According to r²SCAN, Lu2Si2O7 (C2/m) (remark: doubtful: it includes the strain energy of another functional's geometry) has an E_f of -3.5 eV per atom.